Simulation summary

compound	space group	functional	remark	photodetector bandwidth [GHz]	saturation current density J_sat [A/cm²]
magnesium hafnate	R3c	a photodiode's simulation (drift-diffusion, with HSE06's gap and AMSET on r2SCAN's bands)	for evenly absorbed light, since the calculation absorbs none	2.51	1581.7